DFT results

amorphous InGaZnO₄ cooled from the melt at 3 K/ps, O atom (bonded to 1 In, 1 Ga and 1 Zn; 3.27 Å from the defect) (the higher in coupling of 2 such) at an O vacancy (charge 0; the missing O was bonded to 1 In, 1 Ga and 2 Zn; nearest metals Zn at 1.4 Å, Zn at 1.7 Å, In at 2.3 Å, Ga at 2.7 Å and Ga at 3.1 Å) by r2SCAN (remark: such values missed their lab check; a learned potential made the glass; includes a lasting rearrangement of the glass) -> C_Q (e²qQ/h) of ¹⁷O 3.99 MHz, quadrupolar asymmetry parameter ηQ 0.85